1. YSbO3 in P21/c, (100) surface: r2SCAN H₂O adsorption energy with the functional used in this calculation -0.16 eV
2. Be1 Te1(110) surface in F-43m, no. 216, slab: large: r2SCAN+rVV10 H₂O adsorption energy with the functional used in this calculation -1.35 eV
3. Ni1 O2 Pb1(001) surface in Imma, no. 74: r2SCAN H₂O adsorption energy with the functional used in this calculation -0.48 eV
4. Ba5 I2 O9 Ru2(0001) surface in R-3m, no. 166: r2SCAN+rVV10 H₂O adsorption energy with the functional used in this calculation -0.54 eV
5. Hf1 O6 Ti2(103) surface in I4₁/amd, no. 141: r2SCAN+rVV10 H₂O adsorption energy with the functional used in this calculation -1.22 eV
6. S2 Sb1 Se2 Sn1(0001) surface in P-3m1, no. 164: r2SCAN+rVV10 H₂O adsorption energy with the functional used in this calculation -0.16 eV